First-principles data

| Formula | Space group | System | Method | Remark | Electronic DOS in a window of about ±0.4 eV centered on the Fermi energy [states/eV per atom] |
|---|---|---|---|---|---|
| Mo3VS3Te5 | P1 | neutral S self-interstitial (S_i), 24-atom cell | rMS-RPBEl | doubtful: the cells may differ in a second way, such as a distortion that only some of them made, so their differences needn't come from the stated change | 0.315 |